- Dy2TeS2 [Immm]: Boltzmann equation in r2SCAN relative coherence contribution to the lattice thermal conductivity at 300 K (BTE, r2SCAN) 1.70 %, lattice thermal conductivity anisotropy ratio κ_max/κ_min at 300 K (BTE, r2SCAN) 1.98, 300 K lattice thermal conductivity (LTC) in the lowest-κ direction from r2SCAN Boltzmann transport calculations 2.88 W/(m K), r2SCAN average phonon linewidth-to-frequency ratio at 300 K 4.0 %, directionally averaged lattice thermal conductivity κ_L at 300 K from the r2SCAN phonon BTE 4.52 W/(m K)
- AgMg2GaSe4 [I-42m, No. 121]: Boltzmann equation in r2SCAN relative coherence contribution to the lattice thermal conductivity at 300 K (BTE, r2SCAN) 3.72 %, lattice thermal conductivity anisotropy ratio κ_max/κ_min at 300 K (BTE, r2SCAN) 1.05, 300 K lattice thermal conductivity (LTC) in the lowest-κ direction from r2SCAN Boltzmann transport calculations 2.44 W/(m K), average phonon broadening relative to mode frequency at 300 K from the BTE with the r2SCAN functional 1.95 %, directionally averaged lattice thermal conductivity κ_L at 300 K from the r2SCAN phonon BTE 2.52 W/(m K)
- ordered Mg0.75Cd0.25S [P-43m, No. 215]: Boltzmann equation in r2SCAN relative coherence contribution to the lattice thermal conductivity at 300 K (BTE, r2SCAN) 1.82 %, lattice thermal conductivity anisotropy ratio κ_max/κ_min at 300 K (BTE, r2SCAN) 1.00, 300 K lattice thermal conductivity (LTC) in the lowest-κ direction from r2SCAN Boltzmann transport calculations 12.83 W/(m K), average phonon broadening relative to mode frequency at 300 K from the BTE with the r2SCAN functional 0.93 %, directionally averaged lattice thermal conductivity κ_L at 300 K from the r2SCAN phonon BTE 12.83 W/(m K), r2SCAN orientationally averaged lattice thermal conductivity κ_lat for 20 nm grains at 300 K 3.66 W/(m K)
- Gd6WO12 [R-3, No. 148]: Boltzmann equation in r2SCAN relative coherence contribution to the lattice thermal conductivity at 300 K (BTE, r2SCAN) 11.02 %, r2SCAN average phonon linewidth-to-frequency ratio at 300 K 2.6 %